Simulation summary

Within DFT (r2SCAN), CoNi3 (space group Cmmm, no. 65) is found to have a single-crystal elastic constant C44 of 135 GPa, a single-crystal elastic constant C55 of 48.0 GPa and a single-crystal elastic constant C66 of 133 GPa.